Computed values

ordered InP₀.₅As₀.₅ [No. 160], C substituting for P (site 1 of 4), 1 in 12 by r2SCAN+D3(BJ)-ATM+SOC (remark: doubtful: it includes the strain energy of another functional's geometry) => substitution energy 3.4 eV
TaTe₂Br₂ [No. 12], Sb substituting for Te (4-fold site), 1 in 16 by rVV10 => substitution energy 0.5 eV
ordered GaP₀.₈Sb₀.₂ [No. 8], Pb substituting for Ga (site 3 of 5), 1 in 15 by HSE06 hybrid DFT (remark: doubtful: it includes the strain energy of another functional's geometry) => substitution energy 2.5 eV
rock-salt ZrN [No. 225], In substituting for Zr, 1 in 16 by r2SCAN meta-GGA => substitution energy 5.0 eV
VZn₇ [No. 225], Ga substituting for Zn (next to 12 Zn), 1 in 28 by PET-OMat-S (machine-learned potential) => substitution energy 0.1 eV
CaAg₂S₂ [No. 164], Zn substituting for Ag, 1 in 18 by GGA-PBEsol => substitution energy 0.3 eV
WAl5 [P6322], Ru substituting for W, 1 in 6 by OFR2 (remark: doubtful: it includes the strain energy of another functional's geometry) => substitution energy -0.7 eV
TaRh₂Zn [No. 139], Hg substituting for Zn, 1 in 8 by PET-OMAD-S (machine-learned potential) => substitution energy 1.1 eV
Ti₂V₃C₄ [No. 12], Cr substituting for vanadium (5-fold site), 1 in 9 by GGA-PBEsol => substitution energy 1.0 eV
cubic antiperovskite Ba₃SnO, P substituting for Sn, 1 in 7 by r2SCAN meta-GGA => substitution energy 0.1 eV
D019 Ti₃Al, W substituting for Ti, 1 in 18 by GGA-PBEsol => substitution energy 0.4 eV
InSnSb₂ [No. 166], Ga substituting for In, 1 in 7 by GGA-PBEsol => substitution energy 0.1 eV